{"compound": "Sc4Pt3Ga", "space_group": "R-3m", "system": "Si substituting for Ga, 1 in 4", "method": "BEEF-vdW", "remark": "doubtful: it includes the strain energy of another functional's geometry", "substitutional energy [eV]": 0.11}
{"compound": "Mn3Zr3Ge2Si", "space_group": "P-62m, hexagonal", "method": "r2SCAN", "remark": "doubtful", "G_Hill [GPa]": 83.95, "Hill-averaged Young's modulus [GPa]": 205.2, "second-order elastic constant C11 [GPa]": 219.4, "second-order elastic constant C12 [GPa]": 57.89, "second-order elastic constant C13 [GPa]": 87.14, "second-order elastic constant C33 [GPa]": 206.1}
{"compound": "GaZnAgSe3(010) surface", "space_group": "Cm, monoclinic", "system": "10.0-Å-thick slab", "method": "PBEsol+D3(BJ)", "EA [eV]": 4.28}
{"compound": "TaHfC2", "space_group": "R-3m, rhombohedral", "system": "point defect W(Ta), 1 out of 7", "method": "rev-vdW-DF2", "N(E) within ~0.4 eV of E_F [states/eV per atom]": 0.279}
{"compound": "Mn6Nb7", "space_group": "R-3m, rhombohedral", "method": "r2SCAN", "remark": "doubtful: two programs disagree under PBEsol", "net spin moment [μ_B/atom]": 0.83}
{"compound": "Al2AgMn(110) surface", "space_group": "P4/mmm, tetragonal", "system": "3.9-Å-thick slab", "method": "r2SCAN", "net spin moment [μ_B/atom]": 0.89}
{"compound": "NbHfPb2O6", "space_group": "Fm-3m, cubic", "method": "rMS-RPBEl", "formation energy from the elements [eV atom⁻¹]": -2.05}
{"compound": "L12 Pt3Cr", "system": "point defect Re(Cr), 1 out of 8", "method": "r2SCAN", "lattice parameter a [Å]": 3.902, "mean dopant-site bond length (CN = 12) [Å]": 2.732, "relative change in mean atomic volume [%]": 0.635}
{"compound": "Zr3AlC2 MAX phase", "space_group": "P63/mmc", "system": "O substituting for C, 1 in 12", "method": "HSE06", "substitutional energy [eV]": -3.36}
{"compound": "NiNbGe", "space_group": "I4/mmm, tetragonal", "system": "point defect Sb(Ge), 1 out of 10", "method": "PBEsol", "substitutional energy [eV]": 1.23}
{"compound": "PdAuNiSn2", "space_group": "P3m1", "system": "(11-20) surface, 6.6 Å film", "method": "LDA", "remark": "doubtful", "N(E) within ~0.2 eV of E_F [states/eV per atom]": 0.477}
{"compound": "Al4Co6WTi", "space_group": "Pmmm, orthorhombic", "method": "r2SCAN", "formation energy from the elements [eV atom⁻¹]": -0.43}
{"compound": "SnCu4Ag", "space_group": "F-43m, cubic", "system": "point defect V(Cu)^0, 24-atom simulation cell", "method": "MS-PBEl", "N(E) within ~0.4 eV of E_F [states/eV per atom]": 0.378}
{"compound": "Al2Cu3Ag2", "space_group": "R3m, rhombohedral", "system": "point defect V(Al)^0 (next to 6 Al and 6 Cu), 28-site supercell, all Δμ = 0 relative to the elemental phases", "method": "PBEsol", "formation energy E_f [eV]": 1.37}
{"compound": "IrWO6", "space_group": "Fm-3m, cubic", "system": "point defect Nb(W), 1 out of 4", "method": "r2SCAN", "lattice parameter a [Å]": 7.554, "mean dopant-site bond length (CN = 6) [Å]": 1.940, "relative change in mean atomic volume [%]": 0.912}
{"compound": "ZnCaBaAs2", "space_group": "Cmc21, orthorhombic", "method": "r2SCAN", "volume per atom [Å³ per atom]": 26.8}